Calculated properties

* Fe6Ga2Al (space group C2/m): r²SCAN net magnetic moment μ 1.68 Bohr magnetons per atom
* monoclinic Al2 Ca4 O11 Si2 (space group C2): r²SCAN+rVV10 net magnetic moment μ 0.00 Bohr magnetons per atom
* orthorhombic Ge1 Mn4 Ru1 (space group Cmmm): r²SCAN net magnetic moment μ 0.00 Bohr magnetons per atom
* hexagonal B1 Fe6 Ge2 (space group P$\bar{6}$2m): r²SCAN net magnetic moment μ 1.53 Bohr magnetons per atom
* tetragonal Si2 Zr3 (space group P4/mbm): r²SCAN net magnetic moment μ 0.00 Bohr magnetons per atom
* orthorhombic As1 Cd1 P1 (space group Pna2$_{1}$): HSEsol net magnetic moment μ 0.00 Bohr magnetons per atom
* EuGd2Se4 (space group I-42d): r²SCAN (remark: the magnetic order is undecided) net magnetic moment μ 0.00 Bohr magnetons per atom
* triclinic Li4 Mn3 O10 Ti2 (space group P$\bar{1}$): r²SCAN+U net magnetic moment μ 0.00 Bohr magnetons per atom
* chalcopyrite AgAlS2 (space group I-42d): HSE06+D3 net magnetic moment μ 0.00 Bohr magnetons per atom
* monoclinic Ta2 Te3 (space group C2/m): r²SCAN+D4 net magnetic moment μ 0.00 Bohr magnetons per atom
* Y4Zr3O12 (space group P-1): r²SCAN+rVV10 net magnetic moment μ 0.00 Bohr magnetons per atom
* orthorhombic Bi4 Ca3 (space group Cmcm): r²SCAN net magnetic moment μ 0.00 Bohr magnetons per atom
* cubic Ag1 Cl6 Cr1 Rb2 (space group Fm$\bar{3}$m): r²SCAN net magnetic moment μ 0.00 Bohr magnetons per atom
* orthorhombic Al1 Pt2 (space group Pmma): r²SCAN net magnetic moment μ 0.00 Bohr magnetons per atom
* orthorhombic Ca1 O6 Sr1 Ti2 (space group Cmcm): r²SCAN+rVV10 net magnetic moment μ 0.00 Bohr magnetons per atom
* tetragonal Li1 Mn2 Ni9 (space group P4/mmm): r²SCAN net magnetic moment μ 1.04 Bohr magnetons per atom
* Ca3RhC4 (space group C2/m): r²SCAN net magnetic moment μ 0.00 Bohr magnetons per atom
* Sc7Co2Te2 (space group Imm2): r²SCAN net magnetic moment μ 0.00 Bohr magnetons per atom
* orthorhombic Ge2 Mg6 Si1 (space group Immm): r²SCAN net magnetic moment μ 0.00 Bohr magnetons per atom
* β-quartz silica: r²SCAN net magnetic moment μ 0.00 Bohr magnetons per atom
* cubic La4 Sn3 (space group I$\bar{4}$3d): HSE06 net magnetic moment μ 0.00 Bohr magnetons per atom
* cubic Ag2 In1 La1 (space group Fm$\bar{3}$m): r²SCAN net magnetic moment μ 0.00 Bohr magnetons per atom
* orthorhombic Ge7 O16 Ti1 (space group Immm): HSE06 net magnetic moment μ 0.00 Bohr magnetons per atom
* alpha-bismuth telluride: r²SCAN+D4 net magnetic moment μ 0.00 Bohr magnetons per atom